Crystal, Space group, Case, Method, Remark, Result
ruthenium, -, "thin (10-10)-oriented layer, ca. 12 Å thick, outermost ruthenium exchanged for cobalt", PW91, -, electronic DOS in a window of about ±0.2 eV centered on the Fermi energy 1.216 states/eV per atom; spin polarisation of the electronic states near the Fermi level -8.14 %; highest spin moment of any atom 1.512 Bohr magnetons
argutite (germanium dioxide), -, "neutral germanium monovacancy, 24 atoms/cell", GGA-PBE, "doubtful: the moment doesn't fit the electron count, so bands are partly filled on this k-mesh", total magnetization of the cell 3.756 Bohr magnetons; highest spin moment of any atom 0.489 Bohr magnetons
cubic perovskite rubidium zinc fluoride, Pm-3m, "zinc-site cadmium, 1-in-8 replacement", GGA-PBEsol, -, substitutional energy 0.66 eV
Hf2Sn2SeS3Te4, -, nanosheet, GGA-PBE, -, mean nearest-neighbour distance 2.677 angstrom; distance between the outermost atomic planes 3.763 angstrom; length of lattice vector a 7.666 angstrom; unit-cell parameter b 13.62 angstrom; average nearest-neighbor distance around Se (CN = 3) 2.750 angstrom; average nearest-neighbor distance around S (CN = 3) 2.619 angstrom
orthorhombic MgZn3F8, Immm, -, GGA-PBEsol, -, ΔHf -2.62 eV/atom
trigonal Zn6As3BrCl2, P31m, "(10-10) surface plane, slab thickness = 18.5 Å", r²SCAN, -, IP 4.82 eV
trigonal GaAlN2, P3m1, "gallium-site lead (site 1 of 2), Pb doping level: 25%", WC, "doubtful: the moment doesn't fit the electron count, so bands are partly filled on this k-mesh", total magnetization of the cell 0.654 Bohr magnetons; highest spin moment of any atom 0.239 Bohr magnetons
rhombohedral La2GaAlO6, R-3, "(11-20) surface plane, slab thickness = 5.4 Å", DFT-LDA, -, surface energy σ 1.33 J/m²
monoclinic AuAlC2N4, C2/m, "neutral aluminum interstitial, 24 atoms/cell", HSE, doubtful, total magnetization of the cell 0.496 Bohr magnetons; highest spin moment of any atom 0.055 Bohr magnetons
monoclinic Mo3ReS5Te3, Cm, -, PBE+D3(BJ), -, average spacing between neighboring layers 6.416 angstrom
hexagonal YTeCl, P6_3mc, "(11-20) surface plane, slab thickness = 8.5 Å", rSCAN, doubtful: it includes the strain energy of another functional's geometry, surface energy σ 0.44 J/m²
cubic YAuPb, F-43m, "(110) surface plane, slab thickness = 11.9 Å", revPBE, doubtful: it includes the strain energy of another functional's geometry, surface energy σ 0.85 J/m²
monoclinic In5GaPAs5, Cm, -, WC, -, ΔHf -0.21 eV/atom
tetragonal LaNi2Ge2, I4/mmm, -, r²SCAN, doubtful: it includes the strain energy of another functional's geometry, ΔHf -0.71 eV/atom
hexagonal Ge3C, P6_3mc, "(11-20) surface plane, slab thickness = 5.5 Å", GGA-PBE, -, electronic DOS in a window of about ±0.2 eV centered on the Fermi energy 0.430 states/eV per atom
Hf2ZrS6, -, sheet, HSE06@PBE, -, IP 6.87 eV